compound	case	theory	remark	ΔE_rxn (species adsorbed separately) [eV]
the reaction chain-C6* → CCCCC* + C* on Ni/Si-terminated NiSi(111)	chain-C6: a chain of bare carbon atoms	r2SCAN+rVV10//rev-vdW-DF2	not checked against measurements; the surface itself rearranges	0.10
Mo(CH2CHCH2)(CH2CHCH)(ads) → Mo(CH2CHCH2)(ads) + CH2CHCH(ads) on Mo(110)	-	rev-vdW-DF2	this method puts whole depositions too far uphill	-0.05